Ta2MoGe2Si4(0 0 1) surface in C2, monoclinic, 13.2 Å film / HSE06 / work function: 4.19 eV
cubic Y2O3 in Ia-3, cubic, Y-site Ce (site 1 of 2), 1 in 16 / DSH / computed gap between filled and empty levels: 5.181 eV / net spin moment of the cell: 1 μB / largest spin moment on one atom: 0.937 μB
intermetallic Zr3Ga5(1 0 0) surface in Cmcm, orthorhombic, 8.8 Å film / HISS / computed band gap: 0.00 eV
Zn2GeSiAs4 in I-4, tetragonal / PBEsol+D3(BJ) / energy of formation: -0.10 eV/atom
americium chloride AmCl3 in P63/m, hexagonal, (0001)-oriented surface, 8.2 Å film / r2SCAN+SOC / largest spin moment on one atom: 5.961 μB / largest orbital moment on one atom, in size: 1.100 μB
AgTeF6 in P-31c, Bi substituting for Te, 1 in 4 / MS0 / density of states within about 0.4 eV of the Fermi level: 0.182 states/eV per atom
intermetallic TiW3 in R-3m, rhombohedral, W-site Re, 1 in 24 / PET-MAD-S 1.6 (machine-learned potential) / substitution energy: -0.41 eV
GaAl3As3Bi in R3m, rhombohedral / GFN1-xTB (tight binding) / shear modulus (Hill average): 18.06 GPa / Young's modulus (Hill average): 48.27 GPa / elastic constant C11: 77.92 GPa / elastic constant C12: 40.61 GPa / elastic constant C13: 33.82 GPa / elastic constant C33: 71.62 GPa
intermetallic Rh5Ni in P4/mmm, tetragonal / PBEsol / lowest optical phonon at the zone centre (negative if imaginary): 101.1 cm⁻¹
hafnium titanium molybdenum nitride Hf2TiMoN2 in Amm2, orthorhombic, (0 1 0)-oriented surface, 14.9 Å film / HISS / computed band gap: 0.00 eV
scandium niobium oxide Sc3NbO in Pm-3m, cubic, neutral O vacancy, 40-atom cell / r²SCAN / density of states within about 0.4 eV of the Fermi level: 1.026 states/eV per atom
intermetallic Sr2Ag4In3Al in P-4m2, tetragonal, neutral Ag on the In site (4-fold site), 30-atom cell / r2SCAN+SOC / density of states within about 0.4 eV of the Fermi level: 0.469 states/eV per atom